Computed values

## Y6P2NS3 in C2/m
r²SCAN results
absorption of a small sphere in water (400 to 700 nm): 14 μm²/μm³
absorption of a small sphere in water (700 to 1350 nm): 25 μm²/μm³

## AuSb3 in Cmmm
r2SCAN+rVV10 results
absorption of a small sphere in water (400 to 700 nm): 5.1 μm²/μm³
absorption of a small sphere in water (700 to 1350 nm): 1.0 μm²/μm³

## MgTaPd14 in P4/mmm
r²SCAN results
absorption of a small sphere in water (400 to 700 nm): 13 μm²/μm³
absorption of a small sphere in water (700 to 1350 nm): 3.9 μm²/μm³

## LaCrFeP2 in I-4m2
r²SCAN results
absorption of a small sphere in water (400 to 700 nm): 19 μm²/μm³
absorption of a small sphere in water (700 to 1350 nm): 5.9 μm²/μm³

## BaPd3P2 in C2/m
r²SCAN results
absorption of a small sphere in water (400 to 700 nm): 26 μm²/μm³
absorption of a small sphere in water (700 to 1350 nm): 7.0 μm²/μm³

## TiRh2Pd in P4/mmm
r²SCAN results
absorption of a small sphere in water (400 to 700 nm): 6.8 μm²/μm³
absorption of a small sphere in water (700 to 1350 nm): 2.8 μm²/μm³

## YV6Ge6 in Immm
r²SCAN results
absorption of a small sphere in water (400 to 700 nm): 13 μm²/μm³
absorption of a small sphere in water (700 to 1350 nm): 5.1 μm²/μm³

## Pd8Ga2Sn in Immm
r²SCAN results
absorption of a small sphere in water (400 to 700 nm): 19 μm²/μm³
absorption of a small sphere in water (700 to 1350 nm): 4.6 μm²/μm³

## ZrCuIn in P6_3mc
r²SCAN results
absorption of a small sphere in water (400 to 700 nm): 15 μm²/μm³
absorption of a small sphere in water (700 to 1350 nm): 4.7 μm²/μm³

## YTiGe in P4/nmm
r²SCAN results
absorption of a small sphere in water (400 to 700 nm): 14 μm²/μm³
absorption of a small sphere in water (700 to 1350 nm): 5.4 μm²/μm³

## BaRuAl3 in Pm-3m
r²SCAN results
absorption of a small sphere in water (400 to 700 nm): 9.3 μm²/μm³
absorption of a small sphere in water (700 to 1350 nm): 4.7 μm²/μm³

## Sc3Mg3Pd2 in P-62m
r²SCAN results
absorption of a small sphere in water (400 to 700 nm): 26 μm²/μm³
absorption of a small sphere in water (700 to 1350 nm): 4.7 μm²/μm³

## Ni12SnB5 in Immm
r²SCAN results
absorption of a small sphere in water (400 to 700 nm): 20 μm²/μm³
absorption of a small sphere in water (700 to 1350 nm): 4.8 μm²/μm³

## Nb12PdGa3 in Pmmm
r²SCAN results
absorption of a small sphere in water (400 to 700 nm): 11 μm²/μm³
absorption of a small sphere in water (700 to 1350 nm): 3.7 μm²/μm³

## NbNiRuPt in Pmmm
r²SCAN results
absorption of a small sphere in water (400 to 700 nm): 7.3 μm²/μm³
absorption of a small sphere in water (700 to 1350 nm): 2.2 μm²/μm³

## TaV2B4 in Immm
r²SCAN results
absorption of a small sphere in water (400 to 700 nm): 15 μm²/μm³
absorption of a small sphere in water (700 to 1350 nm): 4.9 μm²/μm³